Computed values

[HISS+SOC] InAg3Ca (I4mm, #107), (100) surface, 10.3 Å film: calculated band gap = 0.00 eV
[HISS] VOF (Pnma, #62), (100) surface, 10.5 Å film: calculated band gap = 4.41 eV